* amorphous InGaZnO4, O atom (bonded to 1 In, 2 Ga and 1 Zn; 3.29 Å from the defect) at an O vacancy holding one H (charge -1; as H on metal; the missing O was bonded to 1 In, 1 Ga and 1 Zn; nearest metals Ga at 1.8 Å, Zn at 2.1 Å, In at 2.6 Å, Zn at 2.7 Å and Zn at 3.3 Å): HSE06 on r2SCAN geometries (remark: such values missed their lab check; a learned potential made the glass; it may ionize in a larger cell; metals trap two of the electrons, and in HSE06 such forms are almost never as stable as charge +1; includes a lasting rearrangement of the glass) ¹⁷O NMR quadrupolar coupling parameter C_Q -2.75 MHz
* a-In–Ga–Zn–O with cation ratio In:Ga:Zn = 2:1:1, O atom (bonded to 2 In and 1 Ga; 3.00 Å from the defect) at an O vacancy (charge 0; the missing O was bonded to 3 In and 1 Ga; nearest metals In at 1.8 Å, Ga at 1.9 Å, In at 2.6 Å, In at 3.4 Å and In at 3.6 Å): HSE06 on r2SCAN geometries (remark: such values missed their lab check; a learned potential made the glass) ¹⁷O NMR quadrupolar coupling parameter C_Q 4.63 MHz
* amorphous In-Ga-Zn oxide (In:Ga:Zn = 1:3:6), O atom (bonded to 1 In and 2 Zn; 3.65 Å from the defect) at an O vacancy (charge +2; the missing O was bonded to 2 In, 1 Ga and 1 Zn; nearest metals In at 2.0 Å, Zn at 2.2 Å, Ga at 2.3 Å, In at 2.7 Å and Zn at 3.3 Å): r2SCAN meta-GGA (remark: such values missed their lab check; a learned potential made the glass; includes a lasting rearrangement of the glass) ¹⁷O NMR quadrupolar coupling parameter C_Q 4.52 MHz, EFG tensor asymmetry 0.82
* a-In–Ga–Zn–O with cation ratio In:Ga:Zn = 1:1:2, O atom (bonded to 1 Ga and 3 Zn; 3.28 Å from the defect) at interstitial H (charge -1; as H on metal; nearest metals Zn at 1.5 Å, In at 2.0 Å, In at 3.3 Å, Zn at 3.6 Å and In at 3.7 Å): r2SCAN meta-GGA (remark: such values missed their lab check; a learned potential made the glass; usually not the lowest form at this charge; includes a lasting rearrangement of the glass) ¹⁷O NMR quadrupolar coupling parameter C_Q 1.74 MHz, EFG tensor asymmetry 0.44
* amorphous In-Ga oxide (In:Ga = 1:1), O atom (bonded to 2 In and 1 Ga at 1.93 to 2.21 Å), defect-free, quenched sample 4: r2SCAN with semicore states (remark: such values missed their lab check; a learned potential made the glass) ¹⁷O NMR quadrupolar coupling parameter C_Q 6.15 MHz
* amorphous InGaO_x (In/Ga = 1/2), O atom (bonded to 3 Ga; 3.90 Å from the defect) at interstitial H (charge +1; as a hydroxyl; nearest metals Ga at 2.5 Å, Ga at 2.5 Å, Ga at 2.7 Å, Ga at 3.3 Å and Ga at 3.5 Å): LAK on r2SCAN geometries (remark: such values missed their lab check; a learned potential made the glass) ¹⁷O NMR quadrupolar coupling parameter C_Q 4.49 MHz
* a-In–Ga–Zn–O with cation ratio In:Ga:Zn = 4:2:3, O atom (bonded to 2 In and 2 Zn at 1.93 to 2.24 Å), pristine structure from quench run 2: LAK on r2SCAN geometries (remark: such values missed their lab check; a learned potential made the glass; the sign means little, as η is near 1) ¹⁷O NMR quadrupolar coupling parameter C_Q -1.97 MHz
* a-In–Ga–Zn–O with cation ratio In:Ga:Zn = 1:2:1, O atom (bonded to 1 In, 2 Ga and 1 Zn; 3.80 Å from the defect) at an O vacancy (charge 0; the missing O was bonded to 1 In, 1 Ga and 1 Zn; nearest metals Ga at 1.6 Å, Zn at 1.8 Å, In at 2.0 Å, Zn at 3.4 Å and Ga at 3.5 Å): r2SCAN meta-GGA (remark: such values missed their lab check; a learned potential made the glass) ¹⁷O NMR quadrupolar coupling parameter C_Q 4.27 MHz, EFG tensor asymmetry 0.41